amorphous In-Ga-Zn oxide (In:Ga:Zn = 1:2:1), O atom (bonded to 3 Ga and 1 Zn at 1.86 to 2.24 Å), defect-free, quenched sample 7 by LAK on r2SCAN geometries (remark: such values missed their lab check; a learned potential made the glass) → ¹⁷O QCC (C_Q) 3.25 MHz
wurtzite AlN with Zn on 12.5% of the cation sites and W on 4.17% of the cation sites, stress-free, one quasi-random Al40Zn6W2N48 cell, uniform polarization reversal through the layered hexagonal structure by HSE06 on r2SCAN+rVV10 geometries (remark: not checked against measurements) → energy barrier for polarization reversal 188.0 meV per formula unit